Computed values

| crystal | symmetry | functional | bulk modulus [GPa] |
|---|---|---|---|
| intermetallic LaMgRh₄ | F4̄3m | r2SCAN | 151 |
| intermetallic BaBi | P6₃/mmc | r2SCAN+rVV10 | 30 |
| ordered ZrGa₀.₇₅Al₀.₂₅ | Pmm2 | r2SCAN | 119 |
| La₄B₂N₅ | C2/m | r2SCAN | 138 |
| LaNi2Ga | Pmmn | r2SCAN | 87 |
| intermetallic NiGa₄ | Im3̄m | r2SCAN | 91 |
| intermetallic Y₃CoIn | P1̄ | r2SCAN | 54 |
| CuHg2BSe4 | I-4 | r2SCAN | 67 |
| Fe2AuAl | I4/mmm | r2SCAN | 154 |
| CaPt2Sb2 | P21/m | r2SCAN | 98 |
| TlNb2PS10 | Pc | r2SCAN+rVV10 | 26 |
| intermetallic Sr₂Ir₂GaSn₃ | Cm | r2SCAN | 68 |